HISS predicts that a vacancy–Sc defect pair (VO–ScHf) in baddeleyite-type HfO2 (at the O site with 3 Hf neighbors (average distance 2.08 Å), spin moment 1 μB in the +2 charge state and 0 μB in the +1 charge state) (remark: the host also self-traps holes; such values missed their lab check) has a vertical photoionisation energy for hole release from charge state +2 of 2.35 eV.
harmonic transition-state theory on r2SCAN+rVV10//rev-vdW-DF2 predicts that the reaction Al(Me-amd)I2* → AlI2* + Me-amd* on Al-terminated NiAl(100) (Me-amd: N,N'-dimethylacetamidinate) (remark: the same calculation in rev-vdW-DF2 missed its lab check on barriers; the surface itself rearranges; only an estimate, as no saddle converged; further bonds break past the saddle) has a log10 γ at 300 °C, γ = reaction probability per gas-surface collision of 0.0.
optB88-vdW//rev-vdW-DF2 gives the dissociation of adsorbed Rh(CH2CHCH2)(CO)2 into adsorbed Rh(CH2CHCH2)(CO) and CO on the Al/Rh-terminated RhAl(110) surface bearing 4.0 C2H5 per nm² (lateral cell area: 1.01 nm²) (remark: the same calculation in rev-vdW-DF2 missed its lab check on clean surfaces' barriers; the layer rearranges into a higher form than its reference, and a lower one may exist) a forward barrier Ea,fwd, referenced to the adsorbed reactant of 0.13 eV.
r2SCAN molecular dynamics predicts that the recoil ejection of TiCl3 from the surface of TiN(100), initially bare, with N swapped for 3 Cl at 5.6 nm⁻² (TiCl3 launched as a whole with 0.7788 eV along the outward normal, its Ti having 2 bonds to surface Cl and lying 1.39 Å below the outermost atom, 0.71 nm² surface cell, T = 0 K, single trajectory) (remark: may be off, as the trajectory didn't conserve energy well) has a ΔE_pot at 66.94 fs of 0.32 eV, a ΔE_pot at 210.09 fs of 0.32 eV, a ΔE_pot at 381.32 fs of 0.34 eV and a ΔE_pot at 541.31 fs of 0.32 eV.
RPBE gives S transport along the (10-13)/[1-210] symmetric tilt grain boundary in hexagonal close-packed Ru (remark: the same calculation in r2SCAN missed its lab check) a segregation energy from the Ru lattice interior, most stable bulk site as reference (negative = stable segregation) of -1.25 eV.
r2SCAN+rVV10 predicts that the ligand transfer F* + SiHCl(CH3)2 → Cl* + SiHF(CH3)2, which hands Cl to a top Al atom (originally bonded to 2 O and 2 F) on fluorinated α-Al2O3(0001), θ(F) = 10.2 nm⁻² (A = 1.37 nm² per surface cell) (remark: this method missed its lab check on barriers; a more strongly bound state lies off this path; the starting site has a lower form) has an overall activation energy with desorption included, taken as the largest climb from any state to a later one of 0.65 eV.
r2SCAN gives decohesion at a (001) layer of nickel atoms substituting for molybdenum in MoSi2 (No. 139) (C11b structure, Ni sheet of 2.44 nm⁻² or 1 per 4 primitive surface cells, uncharged cell, fracture plane between atomic layers spaced 1.33 Å, Si outermost on each face) a cohesive stress at a rigid separation of 2.2 Å of 4.62 GPa.
r2SCAN on r2SCAN+rVV10 geometries predicts that a vacuum-separated Hf0.5Zr0.5O2 (001) slab containing 6 cation planes and constructed from the non-centrosymmetric orthorhombic structure (space group Pca2_1) (polarization parallel to c, Hf and Zr on alternate planes, 1×2 cell, 2 × (OH⁻ added at the polarization's positive face, H⁺ added at its negative face), 1 Zn substituting Hf and 1 O vacancy per 53 Å² cell, dopants in the outermost cation layer at the polarization's negative face) (remark: not checked against measurements; includes a lasting rearrangement of the host; sensitive to the arrangement of H) has a doping-induced change in the vacuum level difference (positive polar surface minus negative polar surface) of -0.89 eV.
CCSD(T)//ωB97X-D3(BJ) predicts that the gas-phase dissociation WO2(OMe)2 → WO(OMe)2 + O (remark: not checked against measurements) has a bond dissociation energy (BDE) at 0 K of 6.89 eV.
DD-RSH-CAM predicts that Sn on the Zn site (SnZn) in ordered Mg0.25Zn0.75Se (No. 215) (ordered phase of the alloy) has a zero-phonon line energy E_ZPL for capture of a hole by the defect with charge +1 of 1.72 eV, a lattice reorganization energy λ (h⁺ capture, initial q = +1) of 0.58 eV, an average phonon energy for hole capture in charge state +1 of 23 meV, a lower bound on the Huang–Rhys factor S for hole capture in charge state +1 of 25.8, a classical hole capture barrier (q = +1) of 0.56 eV and an emission maximum assuming radiative hole capture by a center of charge +1 of 1.14 eV.
r2SCAN+rVV10 gives the reaction Zn(Me2amd)2* → Zn(Me2amd)2(g) (Me2amd = N,N'-dimethylacetamidinate) at the added Zn atom (originally bonded to 5 F) on ZnF2(110) with one added ZnF2 unit (1.65 nm² cell) (remark: not checked against measurements) an E_des(etch product) of 3.38 eV.
DD-PBE0 on HSE06 geometries predicts that a vacancy–Al defect pair (VO–AlSi) in zircon-type ZrSiO4 (q = +2, S = 1/2, approximately C1 symmetry) has a total spin-up minus spin-down population of the Al atoms of 0.00 electrons, a total spin-up minus spin-down population of the O atoms of 1.02 electrons, a total spin-up minus spin-down population of the Si atoms of 0.00 electrons and a total spin-up minus spin-down population of the Zr atoms of -0.02 electrons.
rev-vdW-DF2 with HSE06 band edges gives W in an interstitial position (W(i)) in ordered Mg0.5Zn0.5Se (No. 115) (ordered compound, μi set to the pure elements) (remark: a lower state may be missing; not checked against measurements) a defect formation enthalpy with the Fermi energy at midgap of 5.15 eV and a favoured charge state with the Fermi energy at the middle of the band gap of 2 e.
PBEsol on r2SCAN geometries gives the recoil ejection of F from the surface of F/Al(110) at a coverage of 6.7 atoms/nm² (outermost F coordinated to 1 Al of the surface, kicked straight out along the normal, lateral cell area 0.90 nm², 0 K) (remark: the same calculation in r2SCAN missed its lab check on differences between elements' cohesive energies) an energy required to fully detach neutral F without re-optimisation of any atomic positions of 7.41 eV.
r2SCAN+rVV10 on rescaled r2SCAN geometries gives I(i) migration in IrO2 (No. 136) (remark: not checked against measurements; the small cell strains the interstitial, raising its energy; in at least one functional the barrier is too small to resolve; reaching this path from the most stable site may cost more) an Em along [001] (no ZPE) of 0.11 eV and an Em along [001] (incl. r2SCAN ZPE) of 0.10 eV.
RPBE predicts that C diffusion along the Σ11 (332)[1-10] symmetric tilt grain boundary in bcc Mo (remark: the same calculation in r2SCAN missed its lab check) has a segregation energy from the Mo lattice interior, most stable bulk site as reference (negative = stable segregation) of -1.98 eV.